Simulation summary

V2MnSe4 (C2/m) was studied in r²SCAN shifted to the HSE06 gap, where its real part of the refractive index for E ∥ b at 589 nm equals 3.05, its principal refractive index at 589 nm (11° from a) equals 3.46 and its n at 589 nm along the indicatrix axis 37° from the crystallographic c axis equals 4.08.
Within r²SCAN shifted to the HSE06 gap+SOC, CsLi2BiI6 (R-3) is found to have a refractive index for 589 nm light polarised normal to the c axis of 2.43 and a n_c(589 nm) of 2.27.